{"compound": "In5P3S3", "space_group": "Cm, No. 8", "system": "temperature: 300", "method": "Boltzmann equation in r2SCAN", "lattice thermal conductivity (κ_xx + κ_yy + κ_zz)/3 at 300 K (r2SCAN, BTE) [W m-1 K-1]": 9.57, "r2SCAN BTE phonon thermal conductivity κ_ph in the direction of poorest heat conduction at 300 K [W m-1 K-1]": 8.20, "ratio of κ_L in the most conductive direction to that in the least conductive at 300 K (Boltzmann transport, r²SCAN)": 1.27, "mean phonon Γ/ω at 300 K (r2SCAN BTE) [%]": 1.00, "fraction of the phonon thermal conductivity carried by interband tunneling at 300 K (r2SCAN BTE) [%]": 0.69}
{"compound": "Sc2TeO6", "space_group": "P42/mnm", "system": "temperature: 300, grain: 20", "method": "Boltzmann equation in r2SCAN", "lattice thermal conductivity (κ_xx + κ_yy + κ_zz)/3 at 300 K (r2SCAN, BTE) [W m-1 K-1]": 18.36, "r2SCAN BTE phonon thermal conductivity κ_ph in the direction of poorest heat conduction at 300 K [W m-1 K-1]": 18.14, "ratio of κ_L in the most conductive direction to that in the least conductive at 300 K (Boltzmann transport, r²SCAN)": 1.04, "mean phonon Γ/ω at 300 K (r2SCAN BTE) [%]": 1.17, "fraction of the phonon thermal conductivity carried by interband tunneling at 300 K (r2SCAN BTE) [%]": 2.32, "r²SCAN κ_l,avg at T = 300 K and grain size d = 20 nm [W m-1 K-1]": 5.91}